Simulation summary

Compound & Case & Method & Remark & avg. bond length (stretching bonds) [Å] & Cartesian interatomic force constant along the bond [eV/Å²] \\
\hline
bare Ru(0001) & band of the symmetric C-H stretch of CH3 bonded to C (one mode per cell) at the reacting site after the step AlMe2(OiPr) → AlMe(OiPr)* + Me*, 1.0 nm² cell & r²SCAN+rVV10 & the product may have lower forms & 1.093 & 29.9 \\